Simulation summary

| compound | symmetry | system | theory | calculated band gap [eV] | experimental value |
|---|---|---|---|---|---|
| beta-TaNO | - | (001)-oriented surface, 7.7 Å thick film | PBE0@PBE | 3.89 | bulk TaNO (P21/c): band gap = 2.29 eV |
| vacancy-ordered double perovskite cesium zirconium iodide | - | - | HSE06@PBE | 3.01 | - |
| tetragonal ZrGeO₄ (zirconium germanate) | I4₁/a | (001)-oriented surface, 5.3 Å thick film | HSE06 | 5.39 | - |
| w-BN | P63mc | (11-20) surface, 7.6 Å film | HSE06@PBE | 5.46 | bulk BN (hexagonal, P63/mmc): band gap = 6.0 eV (direct) |
| Sc-Nb-Ga compound ScNbGa₂ | - | thin film exposing the (110) face, roughly 8 angstroms thick | PBEsol | 0.00 | - |
| 2H-aluminum phosphide | - | (10-10)-oriented surface, 6.7 Å thick film | PBE0@PBE | 3.28 | bulk AlP (adamantine, F-43m): band gap = 2.41 eV (300 K) |
| monoclinic As₂SSeBr₂ | P2₁/m | - | HSE06@PBE | 1.87 | - |
| rhombohedral Zr₂Pt₂GeSi | R3m | - | HSE06@PBE | 1.44 | - |